Task: estimate the r2SCAN+D3(BJ) result for a sheet of CuB2C8N8 (C2/m) (2 layers).
Answer: E_vac − E_VBM 9.20 eV

Task: estimate the HSE06 result for the (110) facet of Ti₂WRh (P4/mmm, No. 123) (6.6 Å thin film).
Answer: theoretical electronic band gap 0.00 eV